Calculated properties

formula & symmetry & functional & average nearest-neighbor distance at the 6-coordinate Sn site [Å] \\
\hline
Sn3TeS3Se2 & Cm & r²SCAN+D3(BJ) & 2.683 \\
ordered CsSnBr₀.₅Cl₂.₅ & Cm, #8 & r2SCAN & 2.923 \\
Mg3Zn3SnO8 & C2/m & r2SCAN & 2.045 \\